* Ca₄MgTe₃S₂ (#44): SevenNet-l3i5+D3(BJ) (machine-learned potential) (remark: doubtful: the cell and its end members may not have kept one structure) E_mix (ref. Ca₄MgS₅ and Ca₄MgTe₅, both Immm) 50.19 meV per atom